At the transition-state theory on optB88-vdW//r2SCAN+rVV10 level, the reaction [C2H5S]* + Ru(tmm)(CO)3 → [C2H5S]Ru(tmm)(CO)2* + CO (Ru(tmm)(CO)3 = tricarbonyl(trimethylenemethane)ruthenium) at a full inhibitor layer of ethanethiol (bound by EtSH → C2H5S* + ½ H2; 6.3 per nm²) on bare Ru(0001) slab (10 Pa gas pressure, 1.57 nm² cell) (remark: not checked against measurements; from a constrained structure, not a true saddle; with estimated vibrations) shows a log10 of the rate constant from the adsorbed state in s⁻¹ at 250 °C of -35.4. At the transition-state theory on ωB97M-V//r2SCAN+rVV10 level, the reaction [C5H13O2Si]* + Mo(CO)6 → [C5H13O2Si]Mo(CO)5* + CO at a full inhibitor layer of trimethoxy(propyl)silane (bound by Si(nPr)(OMe)3 + H* → SiC5H13O2* + CH4O; 2.8 per nm²), less one molecule per cell, on amorphous SiO<sub>2</sub> surface with an OH density of 4.1 nm⁻² (10 Pa gas pressure, 1.45 nm² cell) (remark: not checked against measurements; one patch of a glass that a learned potential made; the slab has a lower form; with estimated vibrations) shows a log10 of the rate constant from the adsorbed state in s⁻¹ at 250 °C of -3.3. According to transition-state theory on HSE06-D3(BJ)//r2SCAN+rVV10, the reaction HfCl4 → HfCl3* + Cl* at a full inhibitor layer of trimethoxy(propyl)silane (bound by Si(nPr)(OMe)3 + H* → SiC5H13O2* + CH4O; 2.5 per nm²), less one molecule per cell, on amorphous HfO<sub>2</sub> surface with an OH density of 6.7 nm⁻² (10 Pa gas pressure, 1.19 nm² cell) (remark: not checked against measurements; from a constrained structure, not a true saddle; one patch of a glass that a learned potential made; with estimated vibrations) has a log10 of the rate constant from the adsorbed state in s⁻¹ at 250 °C of 2.7. At the transition-state theory on rev-vdW-DF2//r2SCAN+rVV10 level, the reaction [C2H3O2]* + Ru(chd)(CO)3 → [C2H3O2]Ru(chd)(CO)2* + CO (Ru(chd)(CO)3 = tricarbonyl(1,3-cyclohexadiene)ruthenium) at a full inhibitor layer of acetic acid (bound by AcOH + NH2* → C2H3O2* + NH3; 4.3 per nm²), less one molecule per cell, on a-Si<sub>3</sub>N<sub>4</sub> surface bearing 4.3 NH<sub>2</sub> groups and 4.3 NH groups per nm² (10 Pa gas pressure, 1.16 nm² cell) (remark: not checked against measurements; from a constrained structure, not a true saddle; its edge-sharing tetrahedra may be unusually reactive; one patch of a glass that a learned potential made; the slab has a lower form; with estimated vibrations) shows a log10 of the rate constant from the adsorbed state in s⁻¹ at 250 °C of -3.9. At the transition-state theory on rev-vdW-DF2//r2SCAN+rVV10 level, the reaction HfCp(NMe2)3 → Hf(C5H5)(NMe2)2* + NMe2* (HfCp(NMe2)3 = (cyclopentadienyl)tris(dimethylamido)hafnium) at a full inhibitor layer of butanethiol (bound by BuSH → C4H9* + S* + ½ H2; 2.7 per nm²) on bare W(110) slab (10 Pa gas pressure, 1.48 nm² cell) (remark: not checked against measurements; an unconfirmed saddle; the inhibitors move aside, over an unknown barrier; with estimated vibrations) shows a log10 of the rate constant from the adsorbed state in s⁻¹ at 250 °C of -11.8. According to transition-state theory on rev-vdW-DF2//r2SCAN+rVV10, the reaction [C2H5O]* + Ru(EtCp)2 → EtCp* + [C2H5O]Ru(EtCp) (Ru(EtCp)2 = bis(ethylcyclopentadienyl)ruthenium) at a full inhibitor layer of ethanol (bound by EtOH + OH* → C2H5O* + H2O; 5.4 per nm²), less one molecule per cell, on amorphous Al<sub>2</sub>O<sub>3</sub> surface with an OH density of 7.2 nm⁻² (10 Pa gas pressure, 1.11 nm² cell) (remark: not checked against measurements; a higher saddle may lie on the way; from a constrained structure, not a true saddle; one patch of a glass that a learned potential made; the products lie above the transition state; the slab has a lower form; with estimated vibrations) has a log10 of the rate constant from the adsorbed state in s⁻¹ at 250 °C of -29.0. At the transition-state theory on optB88-vdW//r2SCAN+rVV10 level, the reaction MoCp2H2 → MoH(C5H5)2* + H* (MoCp2H2 = bis(cyclopentadienyl)dihydridomolybdenum) on hydroxylated m-ZrO<sub>2</sub>(-111) with 4.5 bridging OH/nm² (10 Pa gas pressure, 1.33 nm² cell) (remark: r2SCAN+rVV10 missed its lab check on sticking probabilities; includes a rearrangement of the surface; with estimated vibrations) shows a log10 of the rate constant from the adsorbed state in s⁻¹ at 250 °C of -8.4. According to transition-state theory on rev-vdW-DF2//r2SCAN+rVV10, the reaction Hf(OtBu)4 → Hf(OtBu)3* + OtBu* (Hf(OtBu)4 = tetrakis(tert-butoxo)hafnium) on bare TiSi<sub>2</sub> (C54) (001) (10 Pa gas pressure, 1.57 nm² cell) (remark: this method missed its lab check on sticking probabilities; the saddle may be that of another motion; the slab has a lower form) has a log10 of the rate constant from the adsorbed state in s⁻¹ at 250 °C of 7.2. According to transition-state theory on HSE06-D3(BJ)//r2SCAN+rVV10, the reaction Ru(tmm)(CO)3 → C7H5O3Ru* + H* (by C-H scission; Ru(tmm)(CO)3 = tricarbonyl(trimethylenemethane)ruthenium) on amorphous WO3 with 4.1 OH per nm² (a model of tungsten's native oxide) (1.46 nm² cell, gas at 10 Pa) (remark: r2SCAN+rVV10 missed its lab check on sticking probabilities; one patch of a glass that a learned potential made; with estimated vibrations) has a log10 of the rate constant from the adsorbed state in s⁻¹ at 250 °C of -4.2. At the transition-state theory on optB88-vdW//r2SCAN+rVV10 level, the reaction O-[C3H9Si]* + HfCl4 → O-HfCl3* + [C3H9Si]Cl at a full inhibitor layer of (dimethylamino)trimethylsilane (bound by SiMe3(NMe2) + H* → SiC3H9* + C2H7N; 2.8 per nm²), less one molecule per cell, on Cu<sub>2</sub>O(100) with 5.6 bridging OH/nm² (model of native copper oxide) (10 Pa gas pressure, 1.43 nm² cell) (remark: not checked against measurements; with estimated vibrations) shows a log10 of the rate constant from the adsorbed state in s⁻¹ at 250 °C of -8.6. At the transition-state theory on rev-vdW-DF2//r2SCAN+rVV10 level, the reaction MeSH → CH3S* + H* (by C-H scission; MeSH = methanethiol) on bare Cu(111) slab (10 Pa gas pressure, 0.88 nm² cell) (remark: this method missed its lab check on sticking probabilities; with estimated vibrations) shows a log10 of the rate constant from the adsorbed state in s⁻¹ at 250 °C of -0.2. According to transition-state theory on HSE06-D3(BJ)//r2SCAN+rVV10, the reaction O-H* + MoCl5 → O-MoCl4* + HCl at a full inhibitor layer of butanethiol (bound by BuSH + OH* → C4H9S* + H2O; 3.1 per nm²) on amorphous Ta2O5 with 4.7 OH per nm² (1.27 nm² cell, gas at 10 Pa) (remark: not checked against measurements; from a constrained structure, not a true saddle; one patch of a glass that a learned potential made; the reference layer relaxed to a lower form; the slab has a lower form; with estimated vibrations) has a log10 of the rate constant from the adsorbed state in s⁻¹ at 400 °C of 9.1. According to transition-state theory on rev-vdW-DF2//r2SCAN+rVV10, the reaction [C6H5N]H* + Mo(NMe2)4 → [C6H5N]Mo(NMe2)3* + HNMe2 (Mo(NMe2)4 = tetrakis(dimethylamido)molybdenum) at a full inhibitor layer of aniline (bound by aniline → C6H6N* + ½ H2; 4.5 per nm²), less one molecule per cell, on bare TiN(100) slab (10 Pa gas pressure, 1.78 nm² cell) (remark: not checked against measurements; with estimated vibrations) has a log10 of the rate constant from the adsorbed state in s⁻¹ at 250 °C of -13.0.